First-principles data

compound; space group; case; functional; remark; result; lab value
tetragonal HfTiSn2; P4/mmm; -; r²SCAN-L; -; average volume per atom 20.7 A^3/atom; -
rhombohedral Ir3Au; R-3m; (0001) in-plane biaxial strain of +2%; LDA; -; "density of electronic states g(E) within roughly 0.2 eV on either side of the Fermi level 0.906 states/eV per atom; mean magnitude of the group velocity on the Fermi surface 5.282 10⁵ m/s; E_strain 22.80 meV/atom; mean in-plane stress (negative in compression) 11.70 GPa"; -
rhombohedral ZnHg3SeTe3; R3m; -; Stillinger-Weber (force field); -; "single-crystal elastic constant C44 15.66 GPa; ν (Hill average) 0.343; longitudinal sound speed in the polycrystalline material 3.018 km s⁻¹; aggregate shear-wave velocity V_S 1.477 km s⁻¹; Debye temperature (elastic) 157.5 K"; -
tetragonal magnesium thiogallate (MgGa2S4); P-42m; -; SOGGA; -; "lowest zone-centre optic mode frequency (negative when imaginary) 96.34 cm^-1; relative permittivity ε_r (electronic contribution, averaged over directions) 5.474; zero-frequency electronic refractive index (directional average) 2.340; birefringence (n_e − n_o) -0.122"; -
orthorhombic YCu2Ag2Zn2; Imm2; -; GAM; -; "density of electronic states g(E) within roughly 0.4 eV on either side of the Fermi level 0.459 states/eV per atom; mixing enthalpy with respect to I4/mmm YCu4Zn2 and I4/mmm YAg4Zn2 29.77 meV/atom"; -
rhombohedral Cd2Sn2SeTe3; R3m; -; r²SCAN; -; bulk elastic modulus 51 GPa; -
CaMg2Zn3; P4/mmm; -; MACE-MPA-0 (machine-learned potential); -; enthalpy of formation -0.15 eV per atom; -
monoclinic VAu4; C2/m; -; HISS; -; net spin moment 0.00 Bohr magnetons per atom; VAu4 (I4/m): saturation moment per atom = 0.2 μB (0 K, approximate value, ordered alloy)
tetragonal InAlP2; P-4m2; (100) in-plane biaxial strain of -3%; PET-MAD-S 1.6 (machine-learned potential); -; average volume per atom 22.1 A^3/atom; -
trigonal Ba3SrTa2O9; P-3m1; (10-10) in-plane biaxial strain of -1.2%; r²SCAN; without LO-TO splitting; highest optical phonon frequency at Γ 848 cm^-1; -
rhombohedral Cs4ZnAsP; R3m; -; PBEsol; -; "hole effective mass (harmonic mean over directions) 1.056 m_0; modulus of rigidity (Hill average) 6.37 GPa; VRH-averaged elastic modulus E 16.58 GPa; largest normal-mode wavenumber at the simulation cell's Brillouin-zone center 388.9 cm^-1; mixing enthalpy with respect to R-3m Cs4ZnAs2 and R-3m Cs4ZnP2 0.732 meV/atom; ν (Hill average) 0.301"; -
tetragonal W2IrRh; P4/mmm; -; HSE06; doubtful: it includes the strain energy of another functional's geometry; enthalpy of formation -0.28 eV per atom; -